{"compound": "PtBi2 on c-BN(001)", "method": "r²SCAN", "areal energy density of the interface [J/m^2]": 5.35}
{"compound": "Ga_(Ge,Si) at the Ti5Si3(0001)/Si0.5Ge0.5(111) interface", "system": "1.88×10¹⁴ cm⁻²", "method": "r²SCAN", "remark": "another sort of site lies lower; an idealized interface; this method failed its lab check", "electron Schottky barrier height [eV]": 0.54, "hole Schottky barrier height [eV]": 0.06}
{"compound": "chalcopyrite CuAlTe2(110) covered by tetragonal CdZnTe2(112) [zincblende (110)]", "method": "r2SCAN+rVV10 with dielectric-dependent hybrid r2SCAN band edges", "remark": "not checked against measurements", "valence band offset of the film with respect to the substrate [eV]": -0.31, "conduction band offset of the film with respect to the substrate [eV]": -0.74}
{"compound": "I-42d ZnSnSb2(100) on F-43m ZnTe(100), fit 2", "method": "r2SCAN+rVV10 with HSE06 band edges", "remark": "not checked against measurements", "valence band offset of the film with respect to the substrate [eV]": 0.50, "conduction band offset of the film with respect to the substrate [eV]": -1.17}
{"compound": "VIr3/BAs(001) Schottky junction", "method": "r²SCAN", "areal energy density of the interface [J/m^2]": 1.66}
{"compound": "amorphous HfO2/crystalline Ti3Au interface, interfacial oxygen 4.5 nm⁻²", "method": "r²SCAN", "remark": "a learned potential made the glass", "metal work function after separation from the dielectric [eV]": 4.116, "W_sep (unrelaxed) [J/m^2]": 3.894}
{"compound": "Cl as an interstitial at the interface of C49-TiSi2(010) on Si0.5Ge0.5(001)", "system": "1.62×10¹⁴ per cm²", "method": "r²SCAN", "remark": "a lone dopant may differ; an idealized interface; this method failed its lab check", "energy of the interstitial configuration in the interior of the Si0.5Ge0.5 layer, measured from the primary interface site [eV]": 3.17, "energy at an interstitial site in the interface with respect to the main interfacial site [eV]": 0.00, "ΔE for the interstitial in bulk C49-TiSi2 vs. the main interface site [eV]": 6.70}
{"compound": "Ni5Ga3/c-BN(110) Schottky junction", "method": "r2SCAN with HSE06 band edges", "remark": "this method failed its lab check", "electron barrier height [eV]": 3.02, "hole barrier height [eV]": 2.76}
{"compound": "Hf/AlN(10-10) Schottky junction", "method": "r2SCAN with HSE06 band edges", "remark": "this method failed its lab check", "electron barrier height [eV]": 2.56, "hole barrier height [eV]": 3.05}
{"compound": "Fm-3m MgO(100) on P63mc InN(11-20)", "observed": "the interface of MgO with InN: valence band offset = 1.59 eV (in size, MgO(111) on InN, photoemission), conduction band offset = 5.54 eV (in size, MgO(111) on InN, photoemission)", "method": "HSE", "remark": "this method missed its lab check", "valence band offset of the film with respect to the substrate [eV]": -0.72, "conduction band offset of the film with respect to the substrate [eV]": 5.29}
{"compound": "amorphous HfO2/crystalline Mo3HfC4 interface, interfacial oxygen 2 nm⁻²", "method": "r²SCAN", "remark": "a learned potential made the glass", "metal work function after separation from the dielectric [eV]": 4.938, "W_sep (unrelaxed) [J/m^2]": 3.165}
{"compound": "cubic Ge(100) covered by orthorhombic CrB(010)", "method": "r2SCAN+rVV10", "minimum distance across the interface d_min [Å]": 2.23, "interface dipole [eV]": -0.01}